First-principles data

## Ca2InRuO6 (space group C2/m)
HSE06, on the structure from r²SCAN, of the electrons alone, at long wavelengths results
birefringence δ: 0.044
refraction index: 2.249

## MoSb14O24 (space group P1)
r²SCANh, of the electrons alone, at long wavelengths results
birefringence δ: 0.056
refraction index: 1.967